Calculated properties

4H-SiC (space group P63mc), Mg on Si's site next to P on Si's site, 4H polytype, charge +1, spin 1, on the quasi-cubic site of Si and the quasi-cubic site of Si, about C1 symmetry, nucleus: C with 3 Si at 1.85 to 1.87 Å and 1 Mg at 2.15 Å, with the most spin; HSE; carbon-13 contact hyperfine coupling 21.7 MHz; ¹³C anisotropic hyperfine parameter b (A∥ = a + 2b) 24.7 MHz; Voronoi spin population of the atom 0.524 electrons; s-orbital spin population in the atom's PAW sphere 0.016 electrons; site-projected net spin of p character (PAW sphere) 0.282 electrons
C (space group Fd-3m), Be on C's site next to N on C's site, charge 0, spin 1/2, about Cs symmetry, nucleus: C with 4 C at 1.53 to 1.56 Å, 2.42 Å from the atom with the most spin, mean of 2 alike; PBEsol on HSE06 geometries; carbon-13 contact hyperfine coupling 14.5 MHz; ¹³C anisotropic hyperfine parameter b (A∥ = a + 2b) 4.51 MHz; Voronoi spin population of the atom 0.032 electrons